DFT results

crystal, space group, case, method, remark, result
pristine Al(110) after an uptake of 8.9 O atoms nm⁻², -, "recoil ejection of O from the surface, 11.0 eV primary knock-on atom O in the topmost position, 2 O–Al bonds to the slab, directed along the normal toward vacuum, 0.90 nm² cell, 0 K, one simulation", r2SCAN molecular dynamics, -, kinetic energy of the O along the normal (at 60.84 fs) 0.74 eV; kinetic energy of the O along the normal (at 79.02 fs) 0.52 eV
reaction of TiCl2F2 with HF to form TiClF3 and HCl in the gas phase, -, -, PW6B95-D3(BJ)//ωB97X-D3(BJ), the same calculation in ωB97M-V missed its lab check on transition metals' reaction enthalpies, reaction enthalpy at 298 K -24.5 kJ/mol
reaction HiPr-amd* → iPr-amd* + H* on Ni/Si-terminated NiSi(010) (axes b < a < c), -, "HiPr-amd: N,N'-diisopropylacetamidine, iPr-amd: N,N'-diisopropylacetamidinate", optB88-vdW//rev-vdW-DF2, the same calculation in rev-vdW-DF2 missed its lab check, activation barrier from the adsorbed reactant 1.11 eV; energy of the transition state relative to the gas-phase reactant -1.31 eV
"Zr(CH3O)(CH3)* splitting into Zr(CH3O)* and CH3* on the (110) facet of D0₂₃-ZrAl3, Al-terminated", -, -, optB88-vdW//rev-vdW-DF2, the same calculation in rev-vdW-DF2 missed its lab check; the saddle has no imaginary mode on a rigid slab, activation barrier from the adsorbed reactant 0.73 eV
the gas-phase protolysis Al(CH3)2Cl + PH3 → Al(CH3)2(PH2) + HCl, -, -, transition-state theory with Eckart tunneling on ωB97M-V//ωB97X-D3(BJ), this method missed its lab check on rates, "log10 of the reaction probability per collision (100 °C, high-pressure limit) -20.5; log10 of the reaction probability per collision (200 °C, high-pressure limit) -17.0; log10 of the reaction probability per collision (300 °C, high-pressure limit) -14.7; log10 of the reaction probability per collision (400 °C, high-pressure limit) -13.1"
bixbyite In2O3, Ia-3, "W–C complex (W_In–C_O), most stable geometry for each charge state", HSE, not checked against measurements, "lowest principal value of the elastic dipole (positive if it expands the crystal) (charge +3, Fermi level at the valence band top) 0.3 eV; middle principal value of the elastic dipole (positive if it expands the crystal) (charge +3, Fermi level at the valence band top) 5.5 eV; highest principal value of the elastic dipole (positive if it expands the crystal) (charge +3, Fermi level at the valence band top) 7.9 eV"
Co diffusion along the Σ11 symmetric tilt grain boundary of fcc Cu with boundary plane (113) and tilt axis [1-10], -, -, RPBE, the same calculation in r2SCAN missed its lab check, migration barrier of the pair of substitutional Co and a vacancy on Cu sites (along [1-10]) 0.41 eV; migration barrier of the pair of substitutional Co and a vacancy on Cu sites (along [33-2]) 0.76 eV; migration barrier of the Co interstitial or interstitialcy (along [1-10]) 0.60 eV; migration barrier of the Co interstitial or interstitialcy (along [33-2]) 0.63 eV
Langmuir–Hinshelwood step Ni(tmeda)Cl2* + Al(C2H5)2* → Ni(tmeda)Cl* + Al(C2H5)2Cl* on Al-terminated NiAl(100), -, tmeda: tetramethylethylenediamine, optB88-vdW//rev-vdW-DF2, the same calculation in rev-vdW-DF2 missed its lab check; further bonds break past the saddle, activation barrier from the separately adsorbed reactants 0.28 eV
perovskite BaZrO3 supercell of 8 formula units with 1 Zr replaced by Y and 1 H added interstitially, -, "most stable arrangement identified, P1 cell fully relaxed at 0 GPa", r2SCAN+rVV10, not checked against measurements, largest displacement of O from its ideal site 0.50 Å; mean bond length of H 0.977 Å; shortest bond of H 0.977 Å; effective coordination number of H 1
bare h-La2O3(0001), -, "O atom (bonded to C, and to La of the surface; accepting an H bond from O) of intact adsorbed acetylacetone (enol), adsorbed at an areal density of 0.83/nm²", r2SCAN on r2SCAN+rVV10 geometries, "at best metastable, as a reacted form is lower", Bader charge of O (ground state) -1.27 e
the reaction MoOCl4* → MoCl4* + O* on Mo(110) precovered with 14.3 Zn per nm², -, 1.12 nm² cell, r2SCAN+rVV10//rev-vdW-DF2, "the same calculation in rev-vdW-DF2 missed its lab check on clean surfaces' barriers; only an estimate, as no saddle converged", activation barrier from the adsorbed reactant 1.25 eV; energy of the transition state relative to the gas-phase reactant -1.93 eV
oxidative addition Rh(CH2CHCH2)(CO)(g) + H2S(g) → RhH(CH2CHCH2)(SH)(CO)(g), -, -, transition-state theory with Eckart tunneling on r2SCAN-D4//ωB97X-D3(BJ), "the same calculation in ωB97M-V missed its lab check on rates; in ωB97M-V at 300 °C it's limited by collisions, so only an upper bound; part of the path wasn't followed, so the barrier may be higher; overstated, as the saddle lies below the reactants; may be far slower at low pressure", "log10 of the rate constant in cm³ molecule⁻¹ s⁻¹ (100 °C, high-pressure limit) -9.4; log10 of the rate constant in cm³ molecule⁻¹ s⁻¹ (200 °C, high-pressure limit) -9.3; log10 of the rate constant in cm³ molecule⁻¹ s⁻¹ (300 °C, high-pressure limit) -9.3; log10 of the rate constant in cm³ molecule⁻¹ s⁻¹ (400 °C, high-pressure limit) -9.3"
reaction Hf(cyclo[CCHCHCHCH])(CH3)2(Cp)* → Hf(CH3)2(Cp)* + cyclo[CCHCHCHCH]* on Si-terminated HfSi(210) (axes b < c < a), -, -, optB88-vdW//rev-vdW-DF2, "the same calculation in rev-vdW-DF2 missed its lab check; an adsorbate's ring lies on the surface, and has nearly left its metal", activation barrier from the adsorbed reactant 0.91 eV
wurtzite BeO, P63mc, "vacancy of O, net spin 1 μB at charge +1 and 0 μB at charge 0", r2SCAN + one-dimensional multiphonon theory with HSE06 coupling, "other routes probably dominate; such values missed their lab check badly, and real capture can be far faster", direct multiphonon capture cross-section at 300 K (electron capture at charge +1) 2.2e-23 cm²
amorphous gallium zinc oxide with an atomic Ga:Zn ratio of 1:2, -, "O atom (neighbours Ga at 1.89 Å (which has 4 O), Zn at 2.00 Å (4 O), Zn at 2.04 Å (3 O), Zn at 2.11 Å (5 O); 2.8 Å from the defect) at an O vacancy (charge +2; the missing O was bonded to 1 Ga and 3 Zn; nearest metals Zn at 2.1 Å, Zn at 2.3 Å, Zn at 2.5 Å, Ga at 3.1 Å and Zn at 3.3 Å), broadening width 1 eV, energies corrected to reproduce the experimental peak in ZnO", r2SCAN with half a core hole, not checked against measurements; a learned potential made the glass; includes a lasting rearrangement of the glass, peak cross-section of the O K-edge absorption (1st of 3 peaks) 1.06 Mb; peak cross-section of the O K-edge absorption (2nd of 3 peaks) 0.93 Mb; peak cross-section of the O K-edge absorption (3rd of 3 peaks) 0.69 Mb
wurtzite-phase CdS (P6_3mc) with an Al concentration of 2.8×10²⁰ cm⁻³ (1.39% of the Cd sites), -, "periodically repeated neutral impurity, at the pure host's r2SCAN+rVV10 lattice constants, SOC not included", r²SCAN, not checked against measurements, "band velocity relative to the undoped band's (corrected for the array's band folding, at the Fermi surface) 1; spectral weight kept by the unfolded band (at the Fermi surface) 99 %; share of the band on Al (at the Fermi surface) 0.5 %; share of the band on the replaced atom before doping (at the Fermi surface) 0.7 %"